DFT results

Within r²SCAN+SOC, Li₂RbF₃ (Immm) (remark: doubtful) is found to have a direction-averaged hole mass mh (harmonic mean) of 2.310 m_0.